Computed values

[DFT (r2SCAN)] (101) tetragonal Lu2Ge2O7 surface, terminated by O over O: surface energy = 1.35 J/m²
[r²SCAN+rVV10] (001) HgCd3Te4 surface [P-4m2], terminated by half a plane of Hg over Te: surface energy = 0.23 J/m²